Computed values

* alpha-cristobalite SiO2 (101) surface carrying 4.9 × 10¹⁴ single silanols/cm², band of the O-C stretch of CH3 bonded to O (one mode per cell) at the reacting site after the step O-HfCl3* + MeOH → O-HfCl2(OMe)* + HCl (earlier: HfCl4 binds at O-H and loses Cl as HCl), simulation cell of 1.6 nm²: r²SCAN+rVV10 (remark: not checked against measurements; the product may have lower forms) infrared intensity (per cell, field normal to the surface) 50 km/mol